According to PBE+D3(BJ), a 2D sheet of rhombohedral BiSbTe3 [R3m, no. 160] (2 layers) (remark: doubtful) has a CBM depth below vacuum of 4.32 eV.
At the MACE-MPA-0 (machine-learned potential) level, trigonal Al6GaBAs8 [P3m1, no. 156] shows an E_form of -0.31 eV atom⁻¹.
At the PBE level, the (1 1 1) face of cubic intermetallic Co3Cu [Pm-3m, no. 221] (8.2 Å film) (remark: doubtful) shows a N(E) within ~0.2 eV of E_F of 1.015 states/eV per atom and a spin polarization around the Fermi energy of -66.37 %.
At the PBEsol level, a neutral Mo-on-Ti antisite defect (site 3 of 3) in orthorhombic Ti3MoSi4 (titanium molybdenum silicide) [Pmmm, no. 47] (under -1.5% of biaxial strain in the (010) plane (on the ordered crystal's own axes), 32-atom cell) shows a mean radial displacement of the defect's first coordination shell (positive outward) of -0.006 angstrom and a maximum host-atom displacement of 0.064 angstrom.
At the PBE+D3(BJ) level, orthorhombic Be3ZnO4 (beryllium zinc oxide) [Amm2, no. 38] shows a calculated direct band gap of 3.538 eV.
At the PBE level, Sn3SiGe4 [Amm2] shows a calculated density of 6.236 g/cm³, an average distance from each atom to its closest neighbor of 2.677 angstrom, a cell length a of 6.002 angstrom, a cell parameter along the b axis of 5.434 angstrom, a c lattice constant of 11.02 angstrom and a mean interatomic distance between tin and its 6 nearest neighbouring atoms of 2.986 angstrom.
According to PBE, the (11-20) face of rhombohedral PtCoO2 (platinum cobalt oxide) [R-3m, no. 166] (5.7 Å film) has an electron work function of 4.93 eV.
According to PBEsol, the (0 1 0) face of MnP-type nickel germanide (6.9 Å film) has an E_surf of 1.72 J m-2.